bare Ru(0001), O atom (bonded to C, and to Ru of the surface) of intact adsorbed HCOOH, coverage 0.99 per nm² | PBEsol ΔSCF on r²SCAN+rVV10 geometries (remark: not checked against measurements; at best metastable, as a reacted form is lower) | core-level O 1s binding-energy shift (relative to O bonded to C in gaseous HCOOH, after adding the adsorbate-free surface's work function): -1.44 eV
amorphous InGaZnO4 (a-InGaZnO4), Zn atom (bonded to 5 O; 3.16 Å from the defect) at interstitial H (charge -1; as H on metal; nearest metals Ga at 1.6 Å, Zn at 1.8 Å, Zn at 2.9 Å, Zn at 3.2 Å and Zn at 3.3 Å) | LAK on r²SCAN geometries (remark: such values missed their lab check; a learned potential made the glass; the structure isn't a minimum in HSE06; usually not the lowest form at this charge) | quadrupole coupling C_Q of ⁶⁷Zn: -18.8 MHz
Rh (Fm-3m), substrate-free layer, 0.76 nm thick, parallel to the (100) plane, 4 atomic layers thick, top surface covered by an ordered hydrogen overlayer at 6.9 atoms nm⁻² | r²SCAN (remark: magnetic here, unlike the bulk, perhaps spuriously; functionals differ widely on its moments) | largest atomic magnetic moment: 0.60 μB | lowest atomic magnetic moment (negative if opposed to the largest): 0.00 μB | net sum of the atomic magnetic moments (per 9-atom cell): 2.38 μB
non-crystalline In–Ga–Zn oxide with [In]:[Ga]:[Zn] = 2:1:2, In atom (neighbours O at 2.06, 2.17, 2.22 and 2.34 Å; H at 1.93 and 1.94 Å; nearest metal In at 2.88 Å; 1.93 Å from the defect) at an O vacancy holding two H (charge 0; as two H on metals; the missing O was bonded to 2 In and 2 Zn; nearest metals In at 2.2 Å, In at 2.2 Å, Zn at 2.6 Å, Zn at 3.1 Å and In at 3.7 Å) | r²SCAN ΔSCF (remark: not checked against measurements; a learned potential made the glass) | core-level In 3d binding-energy shift (relative to its element's mean in the defect-free film): -0.35 eV